Computed values

## ZrSnSeS₃, 2D sheet
DFT-PBE results
work function Φ: 5.9 eV

## LiPt(112̄0) slab in P6̄m2, #187, t_film = 6.9 Å
DFT (LDA) results
specific surface energy: 2.0 J m-2

## In₃PAs₂(100) slab in I4̄m2, #119, t_film = 6.4 Å
DFT-HSE06 results
ionization energy: 5.4 eV

## TiCuAl in P3m1, (11-20) surface, 4.2 Å film
EAM (force field) results
specific surface energy: 1.5 J m-2

## Mg2CdZnO4 in Amm2
DFT-PBE results
Voigt–Reuss–Hill shear modulus: 30.13 GPa
Young's modulus (Voigt–Reuss–Hill average): 82.31 GPa
Poisson's ratio (Hill): 0.366
longitudinal acoustic velocity (polycrystalline average): 5.737 km/s
polycrystalline shear wave velocity: 2.638 km/s

## InGaPSb(112̄0) slab in R3m, #160, t_film = 8.6 Å
PBE+D3 results
ionization energy: 4.8 eV

## Sn₂Si₃Ge₅ in C2, #5
PET-OMat-S (machine-learned potential) results
E_form: 0.0 eV per atom

## hexagonal NiS
WC results
remark: doubtful
average vF: 3.517 10⁵ m/s

## LiInTe2 in P3m1, (11-20) surface, 6.8 Å film
DFT-PBEsol results
electron affinity χ: 4.2 eV

## R-Nb₂O₅(100) slab, t_film = 19.3 Å
RPBE results
remark: doubtful: it includes the strain energy of another functional's geometry
specific surface energy: 0.4 J m-2

## GeSiO₄(110) slab in C222₁, #20, t_film = 5.1 Å
PET-MAD-S 1.6 (machine-learned potential) results
specific surface energy: 0.7 J m-2

## TiSiC₂(112̄0) slab in P3m1, #156, t_film = 8.1 Å
DFT-HSE06 results
electron affinity χ: 2.9 eV